{"compound": "β-ZrF4(-111) slab", "system": "top Zr atom (originally bonded to 6 F) carrying 1 py (py = pyridine), 1.80 nm² surface cell", "method": "r²SCAN+rVV10", "remark": "a state may be metastable", "Bader charge of the Zr atom [e]": 2.86, "total Bader charge of the ligands [e]": 0.16, "outward displacement of the Zr atom [Å]": 0.13, "length of the Zr atom's shortest bond to the surface [Å]": 2.06, "number of the Zr atom's remaining bonds to the surface": 5}
{"compound": "β-ZrF4(100) slab", "system": "top Zr atom (originally bonded to 6 F) carrying 4 H (the surface has 4 F fewer), 1.54 nm² surface cell", "method": "r²SCAN+rVV10", "Bader charge of the Zr atom [e]": 2.44, "total Bader charge of the ligands [e]": -2.04, "outward displacement of the Zr atom [Å]": -0.43, "length of the Zr atom's shortest bond to the surface [Å]": 2.07, "number of the Zr atom's remaining bonds to the surface": 3}